Simulation summary

| Formula | Symmetry | Functional | Result |
|---|---|---|---|
| Sr2ScIrO6 | C2/m | HSE | max abs(m) in Ir atomic spheres 0.92 μ_B; max abs(m) in O atomic spheres 0.12 μ_B |
| Ca5Ni4 | C2/m | r²SCAN | imaginary part of the interband dielectric function at 3 eV 9.4; imaginary part of the interband dielectric function at 5 eV 2.5 |
| BaNi2Sb2 | I4/mmm | r²SCAN | electronic density of states at the Fermi level N(E_F) 0.54 per eV per atom |
| HfTi2P | Cmcm | r²SCAN | imaginary part of the interband dielectric function at 0.5 eV 34; imaginary part of the interband dielectric function at 0.75 eV 37; imaginary part of the interband dielectric function at 1 eV 35; imaginary part of the interband dielectric function at 1.25 eV 29; imaginary part of the interband dielectric function at 1.5 eV 28; imaginary part of the interband dielectric function at 2 eV 19 |